crystal; symmetry; theory; result
Br5ClCs2Ru; I4mm; r2SCAN+rVV10; "nearest neighbours (Ru–Cl) 2.32 Å; nearest neighbours (Ru–Br) 2.47 Å; nearest neighbours (Cs–Br) 3.70 Å"
KNa2UBr6 (potassium sodium uranium bromide); R3; r2SCAN+U; "nearest neighbours (Na–Br) 2.92 Å; nearest neighbours (U–Br) 2.94 Å; nearest neighbours (K–Br) 3.21 Å"
CaPb2S3; Immm; r2SCAN+rVV10; "nearest neighbours (Ca–S) 2.85 Å; nearest neighbours (Pb–S) 2.94 Å"
CsRb2Mo3F12 (cesium rubidium molybdenum fluoride); R-3m; r2SCAN+U; "nearest neighbours (Mo–F) 2.02 Å; nearest neighbours (Rb–F) 2.72 Å; nearest neighbours (Cs–F) 2.95 Å"
BiGeKS4; P2_1/c; r2SCAN+rVV10; "nearest neighbours (Ge–S) 2.19 Å; nearest neighbours (Bi–S) 2.74 Å; nearest neighbours (K–S) 3.18 Å"
RuRh2Al3 intermetallic; P4/mmm; DFT-r2SCAN; "nearest neighbours (Ru–Al) 2.55 Å; nearest neighbours (Rh–Al) 2.57 Å"
CuO8S2Sn; P-1; r2SCAN+U; "nearest neighbours (S–O) 1.47 Å; nearest neighbours (Cu–O) 1.98 Å; nearest neighbours (Sn–O) 2.72 Å"
RhSTe; P2_13; DFT-r2SCAN; "nearest neighbours (Rh–S) 2.49 Å; nearest neighbours (Te–S) 2.57 Å"
Er3Ni7B2 (erbium nickel boride); P6_3/mmc; DFT-r2SCAN; "nearest neighbours (Ni–B) 2.03 Å; nearest neighbours (Ni–Ni) 2.49 Å; nearest neighbours (Er–Ni) 2.88 Å"
MnZnGa2 intermetallic; P4/mmm; DFT-r2SCAN; "nearest neighbours (Mn–Ga) 2.74 Å; nearest neighbours (Zn–Ga) 2.74 Å"
Y2FeRh4B4 (yttrium iron rhodium boride); Fmmm; DFT-r2SCAN; "nearest neighbours (Fe–B) 2.01 Å; nearest neighbours (Rh–B) 2.14 Å; nearest neighbours (Y–B) 2.95 Å"
SrPd8P2 (strontium palladium phosphide); C2/m; DFT-r2SCAN; "nearest neighbours (Pd–P) 2.26 Å; nearest neighbours (Sr–Pd) 3.20 Å"
Y2Ru3PtSi4 (yttrium ruthenium platinum silicide); P-4m2; DFT-r2SCAN; "nearest neighbours (Ru–Si) 2.36 Å; nearest neighbours (Pt–Si) 2.42 Å; nearest neighbours (Y–Ru) 3.14 Å"
Er3Co2Ge4 (erbium cobalt germanide); C2/m; DFT-r2SCAN; "nearest neighbours (Co–Ge) 2.34 Å; nearest neighbours (Er–Co) 2.85 Å; nearest neighbours (Er–Ge) 2.93 Å"
Cu4GaSn intermetallic; Cmcm; DFT-r2SCAN; "nearest neighbours (Cu–Cu) 2.50 Å; nearest neighbours (Cu–Ga) 2.55 Å; nearest neighbours (Cu–Sn) 2.66 Å"
MgBe2F6 (magnesium beryllium fluoride); C2/c; DFT-r2SCAN; "nearest neighbours (Be–F) 1.52 Å; nearest neighbours (Mg–F) 1.92 Å"
Pd2Al; Pnma; DFT-r2SCAN; nearest neighbours (Pd–Al) 2.55 Å
RhPdPtSn; F-43m; DFT-r2SCAN; "nearest neighbours (Pd–Pt) 2.74 Å; nearest neighbours (Rh–Pd) 2.74 Å; nearest neighbours (Rh–Sn) 2.74 Å"
Ba3Ga2Sn7 intermetallic; P2/m; DFT-r2SCAN; "nearest neighbours (Ga–Sn) 2.71 Å; nearest neighbours (Sn–Sn) 2.89 Å; nearest neighbours (Ba–Sn) 3.54 Å"
TlMnZrTe3 (thallium manganese zirconium telluride); Cmcm; r2SCAN+rVV10; "nearest neighbours (Mn–Te) 2.67 Å; nearest neighbours (Zr–Te) 2.95 Å; nearest neighbours (Tl–Te) 3.47 Å"
C14H14CdN4S2; P2_1/c; r2SCAN+rVV10; "nearest neighbours (C–H) 1.08 Å; nearest neighbours (C–N) 1.17 Å; nearest neighbours (C–C) 1.38 Å; nearest neighbours (C–S) 1.63 Å; nearest neighbours (Cd–N) 2.30 Å"
KSr3BiO6 (potassium strontium bismuth oxide); R-3c; DFT-r2SCAN; "nearest neighbours (Bi–O) 2.13 Å; nearest neighbours (Sr–O) 2.60 Å; nearest neighbours (K–O) 2.62 Å"
Ni5AlSb (nickel aluminum antimonide); P4/mmm; DFT-r2SCAN; "nearest neighbours (Ni–Al) 2.47 Å; nearest neighbours (Ni–Ni) 2.47 Å; nearest neighbours (Ni–Sb) 2.53 Å"
Na2CeI6 (sodium cerium iodide); R-3; r2SCAN+rVV10; "nearest neighbours (Ce–I) 3.03 Å; nearest neighbours (Na–I) 3.17 Å"
YRh4Ge6; I-42m; DFT-r2SCAN; "nearest neighbours (Rh–Ge) 2.37 Å; nearest neighbours (Y–Rh) 3.04 Å"
Fe6GaGe (iron gallium germanide); P-6m2; DFT-r2SCAN; "nearest neighbours (Fe–Fe) 2.48 Å; nearest neighbours (Fe–Ga) 2.58 Å; nearest neighbours (Fe–Ge) 2.58 Å"
SrRh4Sb12 (strontium rhodium antimonide); Im-3; DFT-r2SCAN; "nearest neighbours (Rh–Sb) 2.65 Å; nearest neighbours (Sr–Sb) 3.53 Å"
BrCl2GaPb; P2_1/m; r2SCAN+rVV10; "nearest neighbours (Ga–Cl) 2.71 Å; nearest neighbours (Pb–Cl) 2.88 Å; nearest neighbours (Pb–Br) 3.04 Å"
Sc7Zr3 intermetallic; C2/m; DFT-r2SCAN; "nearest neighbours (Zr–Zr) 3.12 Å; nearest neighbours (Sc–Zr) 3.15 Å; nearest neighbours (Sc–Sc) 3.20 Å"
CaNiO12P3Ti; R3c; r2SCAN+U; "nearest neighbours (P–O) 1.51 Å; nearest neighbours (Ti–O) 1.88 Å; nearest neighbours (Ni–O) 1.93 Å; nearest neighbours (Ca–O) 2.34 Å"
La2Cu4ZnGe3 (lanthanum copper zinc germanide); P-4m2; DFT-r2SCAN; "nearest neighbours (Cu–Ge) 2.43 Å; nearest neighbours (Cu–Zn) 2.47 Å; nearest neighbours (La–Ge) 3.20 Å"
La2Pd12Si7; P-3; DFT-r2SCAN; "nearest neighbours (Pd–Si) 2.42 Å; nearest neighbours (La–Si) 3.15 Å"